DFT results

[r2SCAN meta-GGA] Σ13(510) Cu GB (variant 2) with S_Cu at the tight site: segregation energy per point defect = -1.63 eV, grain boundary energy = 0.26 J m-2, excess volume = 0.747 Å
[PET-MAD (a learned potential, grain ang: 18, relaxed ang: 12)] a Σ17(334) grain boundary in Mo with C in hole 1: segregation energy per point defect = -1.51 eV, excess volume = 0.273 Å
[r²SCAN (VASP, on a learned potential's structure, cutoff ev: 450, mesh ang: 32, semicore: True)] Σ3(112) grain boundary in W with H at interstitial site 1 and substitutional Si at the loose site, in a 3-fold supercell: segregation energy per point defect = -0.25 eV, grain boundary energy = 0.64 J m-2
[r²SCAN (VASP, on a learned potential's structure, cutoff ev: 450, mesh ang: 32, semicore: True)] a Σ13(134) grain boundary in Rh with F in hole 2: segregation energy per point defect = -2.42 eV